Computed values

When a free-standing (100) film of 8 cation layers cut from anatase (I41/amd) TiO2 (2×1 cell, with 7 HF taken up on each face per 72 Å² cell) is calculated with LDA on r²SCAN+rVV10 geometries (remark: not checked against measurements; these methods wrongly put other TiO2 phases below rutile), the excess energy over bulk rutile (space group P42/mnm) and isolated HF at 0 K is -390.1 meV per cation and the relative energy of the corresponding bulk phase (bulk rutile, P42/mnm, taken as zero) is -35.8 meV per cation.